{"formula": "Zr_Ta defect 4.2 Å beneath the Si-terminated (101̄2) surface of TaSi₂", "xc": "RPBE on rescaled rev-vdW-DF2 geometries", "remark": "the same calculation in rev-vdW-DF2 missed its lab check on pure metals", "Zr_Ta defect formation energy with chemical potentials from solid Zr and solid Ta [eV]": -0.04}